* a-InGaZnO4, Ga atom (neighbours O at 1.85, 1.86 and 1.87 Å; nearest metal Zn at 2.87 Å; 3.91 Å from the defect) with the most spin in its sphere at an O vacancy (charge +1; the missing O was bonded to 2 Ga and 1 Zn; nearest metals Ga at 2.3 Å, Zn at 2.7 Å, Ga at 3.2 Å, Ga at 3.3 Å and Zn at 3.5 Å): HSE06 on r2SCAN geometries (remark: not checked against measurements; a learned potential made the glass; this method's Ga and In couplings were 30 to 70% too small in two measured radicals; the isotropic part lacks core polarization; this form is never the stable one in HSE06) isotropic ⁶⁹Ga hyperfine coupling 1369 MHz, principal ⁶⁹Ga hyperfine value (smallest in size) 1302 MHz, principal ⁶⁹Ga hyperfine value (middle in size) 1303 MHz, principal ⁶⁹Ga hyperfine value (largest in size) 1503 MHz
* amorphous In-Ga oxide (In:Ga = 1:1), Ga atom (neighbours O at 1.86, 1.87, 1.90, 1.94 and 2.22 Å; nearest metal Ga at 3.15 Å; 4.26 Å from the defect) at an O vacancy holding one H (charge 0; as H on metal; the missing O was bonded to 3 In; nearest metals In at 1.9 Å, In at 2.1 Å, Ga at 3.2 Å, In at 3.3 Å and In at 3.5 Å): HSE06 on r2SCAN geometries (remark: not checked against measurements; a learned potential made the glass; it may ionize in a larger cell; this method's Ga and In couplings were 30 to 70% too small in two measured radicals; the isotropic part lacks core polarization; this form is never the stable one in HSE06) isotropic ⁶⁹Ga hyperfine coupling 104 MHz, principal ⁶⁹Ga hyperfine value (smallest in size) 99.0 MHz, principal ⁶⁹Ga hyperfine value (middle in size) 100 MHz, principal ⁶⁹Ga hyperfine value (largest in size) 112 MHz
* a-InGaZnO (In:Ga:Zn = 1:3:2), Ga atom (neighbours O at 1.85, 1.86, 1.86 and 1.91 Å; nearest metal In at 3.12 Å; 4.57 Å from the defect) at an O vacancy (charge +1; the missing O was bonded to 2 In and 2 Zn; nearest metals In at 2.0 Å, Zn at 2.1 Å, Zn at 2.3 Å, In at 2.8 Å and Zn at 3.2 Å): r2SCAN (remark: not checked against measurements; a learned potential made the glass; this method's Ga and In couplings were 30 to 70% too small in two measured radicals; the isotropic part lacks core polarization; this form is never the stable one in HSE06) isotropic ⁶⁹Ga hyperfine coupling 141 MHz, principal ⁶⁹Ga hyperfine value (smallest in size) 136 MHz, principal ⁶⁹Ga hyperfine value (middle in size) 136 MHz, principal ⁶⁹Ga hyperfine value (largest in size) 152 MHz
* a-Ga2O3, Ga atom (neighbours O at 1.82, 1.89 and 1.92 Å; nearest metal Ga at 3.10 Å; 1.92 Å from the defect) with the most spin in its sphere at an O vacancy (charge +1; the missing O was bonded to 3 Ga; nearest metals Ga at 1.9 Å, Ga at 2.0 Å, Ga at 2.2 Å, Ga at 3.1 Å and Ga at 3.3 Å): r2SCAN (remark: not checked against measurements; a learned potential made the glass; this method's Ga and In couplings were 30 to 70% too small in two measured radicals; the isotropic part lacks core polarization; this form is never the stable one in HSE06) isotropic ⁶⁹Ga hyperfine coupling 2682 MHz, principal ⁶⁹Ga hyperfine value (smallest in size) 2611 MHz, principal ⁶⁹Ga hyperfine value (middle in size) 2612 MHz, principal ⁶⁹Ga hyperfine value (largest in size) 2823 MHz
* a-GaZnO (Ga:Zn = 1:1), Ga atom (neighbours O at 1.82, 1.83, 1.84 and 1.88 Å; H at 2.08 Å; nearest metal Zn at 2.87 Å; 2.0 Å from the defect) at an O vacancy holding two H (charge +1; as two H on metals; the missing O was bonded to 2 Ga and 1 Zn; nearest metals Ga at 2.0 Å, Zn at 2.0 Å, Ga at 2.4 Å, Zn at 3.1 Å and Ga at 3.2 Å): LAK on r2SCAN geometries (remark: a learned potential made the glass; the structure isn't a minimum in HSE06; the isotropic part lacks core polarization; this form is never the stable one in HSE06) isotropic ⁶⁹Ga hyperfine coupling -63.2 MHz, principal ⁶⁹Ga hyperfine value (smallest in size) -49.7 MHz, principal ⁶⁹Ga hyperfine value (middle in size) -67.9 MHz, principal ⁶⁹Ga hyperfine value (largest in size) -72.1 MHz
* a-InGaZnO (In:Ga:Zn = 1:3:6), Ga atom (neighbours O at 1.80, 1.83, 1.88 and 1.90 Å; nearest metal Zn at 3.11 Å; 4.53 Å from the defect) at an O vacancy (charge +1; the missing O was bonded to 1 Ga and 3 Zn; nearest metals Zn at 1.7 Å, Zn at 2.0 Å, Zn at 2.6 Å, Ga at 2.7 Å and Ga at 3.4 Å): HSE06 on r2SCAN geometries (remark: not checked against measurements; a learned potential made the glass; this method's Ga and In couplings were 30 to 70% too small in two measured radicals; the isotropic part lacks core polarization; this form is never the stable one in HSE06) isotropic ⁶⁹Ga hyperfine coupling 33.6 MHz, principal ⁶⁹Ga hyperfine value (smallest in size) 31.5 MHz, principal ⁶⁹Ga hyperfine value (middle in size) 31.6 MHz, principal ⁶⁹Ga hyperfine value (largest in size) 37.7 MHz
* amorphous Ga-Zn oxide (Ga:Zn = 2:1), Ga atom (neighbours O at 1.83, 1.84, 1.86 and 1.88 Å; nearest metal Zn at 3.03 Å; 4.47 Å from the defect) at an O vacancy (charge +1; the missing O was bonded to 2 Ga and 1 Zn; nearest metals Ga at 1.6 Å, Zn at 2.0 Å, Ga at 2.5 Å, Zn at 2.9 Å and Ga at 3.1 Å): HSE06 on r2SCAN geometries (remark: not checked against measurements; a learned potential made the glass; this method's Ga and In couplings were 30 to 70% too small in two measured radicals; the isotropic part lacks core polarization; this form is never the stable one in HSE06) isotropic ⁶⁹Ga hyperfine coupling 80.0 MHz, principal ⁶⁹Ga hyperfine value (smallest in size) 77.0 MHz, principal ⁶⁹Ga hyperfine value (middle in size) 77.0 MHz, principal ⁶⁹Ga hyperfine value (largest in size) 86.0 MHz
* a-GaZnO (Ga:Zn = 5:1), metal with the most spin at an O vacancy holding one H (charge 0; with one electron trapped on metals): LAK on r2SCAN geometries (remark: not checked against measurements; a learned potential made the glass; the isotropic part lacks core polarization; such forms are almost never the stable ones; some sites may ionize in a larger cell; some sites aren't minima in HSE06) isotropic ⁶⁹Ga hyperfine coupling (mean over 21 sites where that is Ga) 2313 MHz, isotropic ⁶⁹Ga hyperfine coupling (lowest of 21 sites where that is Ga) 958 MHz, isotropic ⁶⁹Ga hyperfine coupling (highest of 21 sites where that is Ga) 5034 MHz, scatter (1σ) of the isotropic ⁶⁹Ga hyperfine coupling (over 21 sites where that is Ga) 1219 MHz, isotropic ⁶⁹Ga hyperfine coupling (mean over the 13 sites where it's bonded to 3 O) 2280 MHz, isotropic ⁶⁹Ga hyperfine coupling (mean over the 4 sites where it's bonded to 3 O and 1 H) 2224 MHz
* a-InGaZnO (In:Ga:Zn = 2:1:3), Ga atom (neighbours O at 1.85, 1.86 and 1.91 Å; nearest metal Zn at 3.07 Å; 1.67 Å from the defect) with the most spin in its sphere at an O vacancy (charge +1; the missing O was bonded to 1 Ga and 2 Zn; nearest metals Ga at 1.7 Å, Zn at 2.0 Å, Zn at 2.1 Å, Zn at 3.0 Å and Ga at 3.5 Å): LAK on r2SCAN geometries (remark: not checked against measurements; a learned potential made the glass; the isotropic part lacks core polarization; this form is never the stable one in HSE06) isotropic ⁶⁹Ga hyperfine coupling 2086 MHz, principal ⁶⁹Ga hyperfine value (smallest in size) 2013 MHz, principal ⁶⁹Ga hyperfine value (middle in size) 2014 MHz, principal ⁶⁹Ga hyperfine value (largest in size) 2229 MHz
* a-InGaO (In:Ga = 1:5), Ga atom (neighbours O at 1.83, 1.84, 1.85 and 1.87 Å; H at 2.13 Å; nearest metal Ga at 2.78 Å; 2.13 Å from the defect) at interstitial H (charge 0; as H on metal; nearest metals Ga at 2.1 Å, Ga at 2.2 Å, Ga at 2.9 Å, Ga at 2.9 Å and In at 3.1 Å): r2SCAN (remark: a learned potential made the glass; the structure isn't a minimum in HSE06; this method's Ga and In couplings were 30 to 70% too small in two measured radicals; the isotropic part lacks core polarization; this form is never the stable one in HSE06) isotropic ⁶⁹Ga hyperfine coupling -103 MHz, principal ⁶⁹Ga hyperfine value (smallest in size) -96.0 MHz, principal ⁶⁹Ga hyperfine value (middle in size) -104 MHz, principal ⁶⁹Ga hyperfine value (largest in size) -109 MHz
* a-GaZnO (Ga:Zn = 1:2), Ga atom (neighbours O at 1.83, 1.86 and 1.90 Å; nearest metal Zn at 2.94 Å; 1.75 Å from the defect) with the most spin in its sphere at an O vacancy (charge +1; the missing O was bonded to 1 Ga and 3 Zn; nearest metals Ga at 1.7 Å, Zn at 1.8 Å, Zn at 2.6 Å, Zn at 2.6 Å and Zn at 3.5 Å): HSE06 on r2SCAN geometries (remark: not checked against measurements; a learned potential made the glass; this method's Ga and In couplings were 30 to 70% too small in two measured radicals; the isotropic part lacks core polarization; this form is never the stable one in HSE06) isotropic ⁶⁹Ga hyperfine coupling 1821 MHz, principal ⁶⁹Ga hyperfine value (smallest in size) 1749 MHz, principal ⁶⁹Ga hyperfine value (middle in size) 1750 MHz, principal ⁶⁹Ga hyperfine value (largest in size) 1965 MHz
* a-InGaZnO (In:Ga:Zn = 1:4:1), Ga atom (neighbours O at 1.84, 1.84, 1.89 and 2.08 Å; nearest metal Ga at 2.89 Å; 2.14 Å from the defect) at an O vacancy (charge +1; the missing O was bonded to 1 In, 1 Ga and 1 Zn; nearest metals In at 2.0 Å, Ga at 2.1 Å, Zn at 2.2 Å, Ga at 3.3 Å and Ga at 3.7 Å): HSE06 on r2SCAN geometries (remark: not checked against measurements; a learned potential made the glass; this method's Ga and In couplings were 30 to 70% too small in two measured radicals; the isotropic part lacks core polarization; this form is never the stable one in HSE06) isotropic ⁶⁹Ga hyperfine coupling 138 MHz, principal ⁶⁹Ga hyperfine value (smallest in size) 126 MHz, principal ⁶⁹Ga hyperfine value (middle in size) 127 MHz, principal ⁶⁹Ga hyperfine value (largest in size) 161 MHz
* amorphous In-Ga-Zn oxide (In:Ga:Zn = 3:2:1), Ga atom (neighbours O at 1.80, 1.89 and 1.90 Å; nearest metal Zn at 2.66 Å; 1.83 Å from the defect) with the most spin in its sphere at an O vacancy holding one H (charge 0; as H on metal; the missing O was bonded to 1 Ga and 3 Zn; nearest metals Zn at 1.7 Å, Ga at 1.8 Å, Zn at 2.0 Å, In at 3.2 Å and Ga at 3.5 Å): r2SCAN (remark: not checked against measurements; a learned potential made the glass; this method's Ga and In couplings were 30 to 70% too small in two measured radicals; the isotropic part lacks core polarization; this form is never the stable one in HSE06) isotropic ⁶⁹Ga hyperfine coupling 1606 MHz, principal ⁶⁹Ga hyperfine value (smallest in size) 1530 MHz, principal ⁶⁹Ga hyperfine value (middle in size) 1535 MHz, principal ⁶⁹Ga hyperfine value (largest in size) 1752 MHz
* amorphous In-Ga-Zn oxide (In:Ga:Zn = 5:1:6), Ga atom (neighbours O at 1.82, 1.84 and 1.95 Å; nearest metal Zn at 2.69 Å; 2.47 Å from the defect) with the most spin in its sphere at an O vacancy holding one H (charge 0; as H on metal; the missing O was bonded to 3 In and 1 Ga; nearest metals In at 2.2 Å, Ga at 2.5 Å, In at 2.7 Å, In at 2.9 Å and Zn at 3.4 Å): HSE06 on r2SCAN geometries (remark: not checked against measurements; a learned potential made the glass; it may ionize in a larger cell; this method's Ga and In couplings were 30 to 70% too small in two measured radicals; the isotropic part lacks core polarization; this form is never the stable one in HSE06) isotropic ⁶⁹Ga hyperfine coupling 1306 MHz, principal ⁶⁹Ga hyperfine value (smallest in size) 1244 MHz, principal ⁶⁹Ga hyperfine value (middle in size) 1250 MHz, principal ⁶⁹Ga hyperfine value (largest in size) 1423 MHz